Computed values

Task: estimate the MACE-MPA-0 (machine-learned potential) result for In2Y6C(111) (Fm-3m) (5.6 Å thick).
Answer: surface energy 0.81 J/m2

Task: estimate the SevenNet-l3i5 (machine-learned potential) result for PdIrGe2(100) (Pmn21) (7.3 Å thick).
Answer: surface energy 0.86 J/m2

Q: What does GGA-PBEsol give for the neutral Al vacancy (V_Al) (12-fold site) in Al8Fe4Zr (C2/m) (26-atom simulation cell, with respect to the elemental phases) (remark: doubtful: it relaxed to a cell whose proportions differ from the given one's by over 8%)?
A: The formation energy is 2.60 eV.

Q: What does GGA-PBEsol give for neutral antisite Pt on the Si sublattice (Pt_Si) (4-fold site) in Pt4Sr2Si3 (C2) (36-atom simulation cell, with respect to the elemental phases)?
A: The formation energy is 1.66 eV.